Ag2Zn (I4/mmm), -1.2% biaxial strain in the (100) plane | M11-L | calculated energy band gap 0.00 eV
NiSn (P63/mmc) | DFT-r2SCAN | DOS near EF (about ±0.2 eV) 0.496 states/eV per atom | mean Fermi speed 7.368 10⁵ m/s
YTeBr (P4/nmm), on the lattice of YTeCl | MS2 | calculated energy band gap 0.72 eV
CsY2TlSe4 (P-6m2) | MS-B86bl | me* 0.71 m0
Al2Te3 (Imm2) | PET-OMAD-S (machine-learned potential) | atomic volume 31.0 Å³/atom
ZnB2O4 (C2/c) | r²SCAN+rVV10 | atomic volume 7.9 Å³/atom
Ga2Se2S (Cm) | optB88-vdW (remark: doubtful: it includes the strain energy of another functional's geometry) | excess enthalpy over a mechanical mixture of Cm Ga2S3 and Cm Ga2Se3 6.199 meV atom⁻¹
Cu2IrGa (P4/mmm) | PET-OMAD-S (machine-learned potential) (remark: without LO-TO splitting) | highest phonon wavenumber at q = 0 (without LO–TO splitting) 237 cm⁻¹
La4Hg3Zn (P4/mmm), at 8 GPa | DFT-HSE06 | lowest ω_opt(Γ) (< 0 if imaginary) 43.51 cm⁻¹
A15 Mo3Ge (Pm-3n) | DFT-r2SCAN | atomic volume 15.1 Å³/atom
Ba3Ca3Se5S (Cm) | DFT-HSE06 | calculated energy band gap 2.80 eV
BeCuF4 (P21/c) | DFT-PBEsol | polycrystalline shear wave velocity 3.150 km/s | Debye temperature (elastic) 494.5 K